Mn₃Rh₄O₁₁H in No. 187 / r2SCAN / G: 78 GPa / elastic modulus: 210 GPa
ScTi₂CN₂ in No. 71 / r2SCAN / G: 199 GPa / elastic modulus: 474 GPa
Ca₅MgFe₄(CO₂)₂(CO₃)₁₂ in No. 2 / r²SCAN+U / G: 19 GPa / elastic modulus: 48 GPa
Ge₃MoO₉ in No. 1 / r2SCAN / G: 49 GPa / elastic modulus: 121 GPa
YCuZn4 in P-6m2 / r2SCAN / G: 55 GPa / elastic modulus: 139 GPa
Pa₂AsS in No. 166 / r2SCAN / G: 51 GPa / elastic modulus: 134 GPa
Co6PdPt in Fm-3m / PBEsol / G: 113 GPa / elastic modulus: 292 GPa
LiZrON in Cmcm / r²SCAN+rVV10 / G: 61 GPa / elastic modulus: 159 GPa
Ta₃WMn₄ in No. 229 / r2SCAN / G: 133 GPa / elastic modulus: 342 GPa
Ge₂TeO₆ in No. 162 / r2SCAN / G: 98 GPa / elastic modulus: 254 GPa
TiMoC₂ in No. 166 / r2SCAN / G: 219 GPa / elastic modulus: 531 GPa
Sc₂Fe₉Ga₄Si₂ in No. 166 / r2SCAN / G: 63 GPa / elastic modulus: 164 GPa
delafossite CuGaO₂ / r²SCAN+rVV10 / G: 66 GPa / elastic modulus: 178 GPa
WIrAl3Si in Amm2 / r2SCAN / G: 137.7 GPa / elastic modulus: 335 GPa
V₈GaC₄ in No. 12 / r2SCAN / G: 88 GPa / elastic modulus: 233 GPa
ScPS₄ in No. 14 / r²SCAN+rVV10 / G: 9 GPa / elastic modulus: 23 GPa
FeVO₂(OH)₂ in No. 6 / r²SCAN+U / G: 88 GPa / elastic modulus: 220 GPa
Ru₄B₅ in No. 194 / r2SCAN / G: 189 GPa / elastic modulus: 473 GPa
Na3Co(CO3)2Cl in Fd-3 / r²SCAN+U / G: 31 GPa / elastic modulus: 77 GPa
NaIn₄As₃ in No. 164 / r²SCAN+rVV10 / G: 19 GPa / elastic modulus: 49 GPa
LiMnCoSb in No. 216 / r2SCAN / G: 62 GPa / elastic modulus: 157 GPa
MnMoBO4 in Pnma / r²SCAN+U / G: 85 GPa / elastic modulus: 221 GPa
Ga₈As₇N in No. 216 / r2SCAN / G: 47 GPa / elastic modulus: 117 GPa
Mg11V5O16 in R-3m / r²SCAN+U / G: 126 GPa / elastic modulus: 305 GPa
V₂O₅ in No. 129 / r²SCAN+U+rVV10 / G: 34 GPa / elastic modulus: 87 GPa
ScZrO₃ in No. 155 / r2SCAN / G: 59 GPa / elastic modulus: 161 GPa
hexagonal FeInO3 in P63/mmc / r²SCAN+U / G: 75 GPa / elastic modulus: 198 GPa
Pb4OS3 in Pm-3m / r²SCAN+rVV10 / G: 32 GPa / elastic modulus: 83 GPa
YFe₂SiC in No. 63 / r2SCAN / G: 84 GPa / elastic modulus: 210 GPa
CuBe₂GaS₄ in No. 82 / r2SCAN / G: 53 GPa / elastic modulus: 134 GPa
CoZn₂Sn in No. 136 / PBEsol / G: 50 GPa / elastic modulus: 129 GPa
V₃Ga₂N in No. 213 / r2SCAN / G: 122 GPa / elastic modulus: 309 GPa